{"formula": "HfO2 (polar orthorhombic, No. 29) doped with Mg and Mo on 6.25% and 6.25% of the cation sites respectively", "case": "zero external stress, one Hf28Mg2Mo2O64 SQS supercell, one domain, index 1 for the long axis and 3 for the polar axis, pointing along P relative to fluorite", "xc": "DFT (PBEsol)", "remark": "not checked against measurements", "piezoelectric constant e33 [C/m²]": -1.46, "piezoelectric constant e31 [C/m²]": -2.21, "piezoelectric constant e32 [C/m²]": -1.54, "piezoelectric constant e15 [C/m²]": -0.33, "piezoelectric constant e24 [C/m²]": 0.73}
{"formula": "polar orthorhombic (Pca21) HfO2 with La on 6.25% of the cation sites and compensating vacancies on 1.56% of the O sites, with the dopants filling adjacent cation planes in turn, normal to the polar phase's b axis", "case": "stress-free, Hf30La2O63 cell, single domain, axis 1 the long one and 3 along the polarization as counted from fluorite", "xc": "DFT (PBEsol)", "remark": "not checked against measurements", "piezoelectric constant e33 [C/m²]": -1.60, "piezoelectric constant e31 [C/m²]": -1.83, "piezoelectric constant e32 [C/m²]": -1.46, "piezoelectric constant e15 [C/m²]": -0.36, "piezoelectric constant e24 [C/m²]": 0.61}